We ran r2SCAN+rVV10 on a neutral missing antimony atom (6-fold site) in a sheet of ScBiSb$_{2}$Se$_{6}$ (supercell of 20 atoms) (remark: doubtful) and found that its vacuum work function is 6.01 eV.